When orthorhombic Sc₂OSe₂ in Ibam, no. 72 is calculated with r²SCAN + SOC, the valence-band spin splitting is 0.00 meV, the valence-band linear Rashba/Dresselhaus spin-splitting coefficient is 0.00 eV Å, the spin-splitting energy ΔE (CB) is 0.00 meV and the spin-splitting parameter α of the conduction band is 0.00 eV Å.
We ran r²SCAN + SOC on monoclinic C₁₀H₈N₂O₄ in P2₁, no. 4 and found that its valence-band spin splitting is 0.00 meV and its spin-splitting energy ΔE (CB) is 1 meV.